First-principles data

a-O-Ge (33.3 at.% Ge, balance O), substitutional H on the O site (H_O), averaged over sites, EF = E_VBM, relative to H₂ and O₂ molecules
functional: HSE06
remark: this method failed its lab check; a learned potential made the glass
E_f (q = +1): 0.11 eV
E_f (q = 0): 3.91 eV
E_f (q = -1): 7.80 eV

a-Se₀.₇₂As₀.₂₃Ge₀.₀₅
functional: r2SCAN+rVV10
remark: a learned potential made the glass; this method failed its lab check; its conductivities tend to be low
κAF(600 K): 0.149 W/m-K

a-Hf₀.₅₆Ba₀.₄₄O₁.₅₆
functional: r2SCAN with HSE06's shift
remark: a learned potential made the glass
theoretical Tauc band gap: 5.212 eV
RI at 633 nm: 1.929

a-La₀.₅₆Al₀.₄₄Ox
functional: r2SCAN with HSE06's shift
remark: a learned potential made the glass
theoretical Tauc band gap: 5.493 eV
RI at 633 nm: 1.908

a-Ga₀.₇₄Al₀.₂₆Ox
functional: r2SCAN with HSE06's shift
remark: a learned potential made the glass
RI at 633 nm: 1.844

amorphous Mo68Ni18P14
functional: r²SCAN
remark: a learned potential made the glass
mass density ρm: 9.250 g/cm³
CN_avg: 12.303
average bond distance: 2.744 Å
per-atom formation energy: -0.005 eV atom⁻¹

amorphous Cu68N32
functional: r²SCAN
remark: a learned potential made the glass
cv (harmonic, 500 K): 0.483 kJ/(kg K)
cv (harmonic, 600 K): 0.494 kJ/(kg K)

a-Al₀.₆₁Zr₀.₃₂Nb₀.₀₇O₁.₇₃
functional: r2SCAN+rVV10
remark: a learned potential made the glass; this method failed its lab check; its conductivities tend to be low
AF thermal conductivity at 300 K: 1.14 W/m-K
thermal diffusivity coefficient at 300 K: 0.458 mm²/s

a-In₀.₅₉Ga₀.₂₂Al₀.₁₉Ox
functional: r2SCAN+rVV10
remark: a learned potential made the glass
Cahill-Pohl minimum thermal conductivity at 300 K: 0.96 W/m-K
Cahill minimum lattice thermal conductivity κ_min at high temperature: 1.1 W/m-K
longitudinal wave velocity: 5.21 km/s
transverse speed of sound: 2.68 km/s

amorphous Si oxynitride with 49% N
functional: r2SCAN+rVV10
remark: a learned potential made the glass
cv (harmonic, 100 K): 0.197 kJ/(kg K)
cv (harmonic, 150 K): 0.348 kJ/(kg K)
cv (harmonic, 200 K): 0.485 kJ/(kg K)
cv (harmonic, 250 K): 0.604 kJ/(kg K)
cv (harmonic, 300 K): 0.705 kJ/(kg K)
cv (harmonic, 400 K): 0.859 kJ/(kg K)

a-Se₀.₃As₀.₂₉Si₀.₂₂Ge₀.₁₉
functional: r2SCAN+rVV10
remark: a learned potential made the glass; this method failed its lab check; its conductivities tend to be low
κAF(600 K): 0.209 W/m-K

amorphous silicon aluminum oxynitride (Si₀.₈₇Al₀.₁₃O₁.₃₆N₀.₃₈₄)
functional: r2SCAN+rVV10
remark: a learned potential made the glass
mass density ρm: 2.518 g/cm³
E: 104.314 GPa
average coordination number of the cations: 3.991
average bond distance: 1.670 Å
per-atom formation energy: -2.474 eV atom⁻¹

a-InSnZnOx (In:Sn:Zn = 60:30:10)
functional: r2SCAN+rVV10
remark: a learned potential made the glass
cv (harmonic, 100 K): 0.167 kJ/(kg K)
cv (harmonic, 150 K): 0.242 kJ/(kg K)
cv (harmonic, 200 K): 0.300 kJ/(kg K)
cv (harmonic, 250 K): 0.342 kJ/(kg K)
cv (harmonic, 300 K): 0.372 kJ/(kg K)
cv (harmonic, 400 K): 0.409 kJ/(kg K)

amorphous B63Sr37 oxide
functional: r2SCAN+rVV10
remark: a learned potential made the glass
longitudinal wave velocity: 4.69 km/s
transverse speed of sound: 2.35 km/s

a-Hf₀.₆Y₀.₄O₁.₈
functional: r2SCAN+rVV10
remark: a learned potential made the glass
dens.: 7.82 g/cm³

a-O-Al (40 at.% Al, balance O), substitutional Te on the Al site (Te_Al), average over sites
functional: HSE06
remark: this method failed its lab check; a learned potential made the glass
(+2/+3) charge transition level above the VBM: 0.91 eV
(+2/+3) charge transition level below the CBM: 4.55 eV
(+1/+2) charge transition level above the VBM: 0.38 eV
(+1/+2) charge transition level below the CBM: 5.08 eV
(0/+1) charge transition level above the VBM: 3.72 eV
(0/+1) charge transition level below the CBM: 1.75 eV